Calculated properties

C3 Hf4 N1 [Pm3̄m, No. 221] by DFT-PBEsol => near-Fermi-level density of states (DOS, window half-width ≈ 0.4 eV) 0.179 states/eV per atom
PdTe2, (10-10) film, about 11 Å thick by DFT-PBE (remark: doubtful) => near-Fermi-level density of states (DOS, window half-width ≈ 0.2 eV) 0.323 states/eV per atom
V3Bi2 [R-3m] by DFT (LDA) => formation energy from the elements 0.16 eV per atom
SnGeSTe [R3m], (11-20) surface, 8.2 Å film by DFT-PBEsol => surface energy γ 0.30 J/m2